r²SCAN run on Lu5Ni2In4 [Pbam, no. 55] finished: V/N = 21.8 Å³ per atom
r²SCAN+U run on TlZnCrF6 [P312, no. 149] finished: V/N = 16.3 Å³ per atom
r²SCAN run on Pd2HfSb [P4/mmm, no. 123] finished: V/N = 18.6 Å³ per atom
r²SCAN+rVV10 run on Ca6SbSe4 [Cmcm, no. 63] finished: V/N = 27.9 Å³ per atom